Formula & Space group & Case & Functional & Remark & Result & measured \\
\hline
Ti$_5$Pd & P4/mmm & - & DFT (r2SCAN) & - & volume per atom 16.7 Å^3/atom & - \\
AlNi$_6$Ga & P4/mmm & - & MACE-MPA-0 (machine-learned potential) & - & volume per atom 11.4 Å^3/atom & - \\
CsAuO & Cmcm & - & r2SCANh & - & calculated VBM–CBM gap 2.45 eV & - \\
ScAuSn & P$\bar{6}$2m & - & PET-MAD-S 1.6 (machine-learned potential) & - & formation energy -0.65 eV per atom & - \\
Hg2ZnS3 & P-3m1 & - & hybrid DFT (HSE06) & doubtful: it includes the strain energy of another functional's geometry & formation energy -0.20 eV per atom & - \\
VCu$_3$ & Pm$\bar{3}$m & - & hybrid DFT (HSE06) & - & bulk elastic modulus 112 GPa & - \\
21R-SiC & - & under +4.5% shear between [1$\bar{1}$00] and [0001] & DFT (PBEsol) & - & calculated minimum vertical band gap 2.694 eV & unstrained SiC (cubic, F-43m): smallest direct gap = 6.0 eV (300 K) \\
Ge$_2$SnO$_4$ & C2/m & - & hybrid DFT (HSE06) & - & calculated VBM–CBM gap 2.50 eV & - \\
Co$_3$AgAu$_2$Sb$_6$ & R$\bar{3}$ & - & AM05 & - & electronic density of states near the Fermi level (within about 0.4 eV) 0.674 states/eV per atom & - \\
LaAg2Zn & C2/c & - & BEEF-vdW & doubtful: it includes the strain energy of another functional's geometry & formation energy -0.23 eV per atom & - \\
Fe$_4$CoPb$_2$ & R$\bar{3}$m & - & MACE-MPA-0 (machine-learned potential) & - & volume per atom 15.5 Å^3/atom & - \\
Ti$_6$NbAl$_5$ & P2/m & under +3% shear between [100] and [010] & DFT (r2SCAN) & - & electronic density of states near the Fermi level (within about 0.4 eV) 0.773 states/eV per atom; strain energy 4.316 meV atom⁻¹; shear stress 2.816 GPa & - \\
Mn2HgS2Te & I-4m2 & - & PET-OMat-S (machine-learned potential) & not the ground state & formation energy -0.24 eV per atom & - \\
Re$_4$CrSi$_3$ & I4/mcm & - & SevenNet-0 (machine-learned potential) & - & formation energy -0.20 eV per atom & - \\
NaBiS2 & Cmmm & - & LAK & doubtful: it includes the strain energy of another functional's geometry & formation energy -0.88 eV per atom & - \\
YTi$_2$Ge$_4$ & Immm & constrained to the YSc$_2$Ge$_4$ lattice & r2SCAN+SOC & - & electronic density of states near the Fermi level (within about 0.2 eV) 0.616 states/eV per atom & - \\